Computed values

Calculations on the recoil ejection of Cu from the surface of clean (111) surface of Cu₂O (Cu bonded to 1 surface O atom and 1.23 Å lower than the highest atom, initial velocity along the outward normal, 1.24 nm² supercell, T = 0 K) with r²SCAN molecular dynamics (remark: not checked against measurements) yield an estimated residual outward kinetic energy of Cu after escape, for a recoil energy of 5.508 eV of 1.40 eV.

With r²SCAN molecular dynamics, we obtain for the recoil ejection of CuN from the surface of (111) surface of copper, initially bare, with 4.6 nitrogen atoms added per square nanometer (outward-normal kick to the whole CuN group incl. shared ligands, 8 Cu-Cu, 1 Cu-N and 3 N-Cu bonds to the surface, Cu 0.27 Å below the highest atom, 0.66 nm² cell, 0 K) (remark: not checked against measurements) an estimated residual outward kinetic energy of Cu after escape, for a recoil energy of 8.228 eV of 0.51 eV and an estimated residual outward kinetic energy of Cu after escape, for a recoil energy of 10.22 eV of 2.52 eV.